Formula	Space group	Theory	K0 [GPa]
tetragonal B2 Hf1 V1	P4/mmm	DFT (PBEsol)	199